α-cristobalite SiO2(101) with 4.9 single silanols per nm², N atom (in C6H18N3Sn; bonded to 2 C and Sn) of the adsorbed product of the step O-H* + Sn(NMe2)4 → O-Sn(NMe2)3* + HNMe2, coverage 0.61 per nm² by r²SCAN+rVV10 (remark: the product may have lower forms) → bond length N-C 1.45 Å, bond length N-Sn 2.02 Å, height above the adsorbate-free surface's top heavy atom 3.1 Å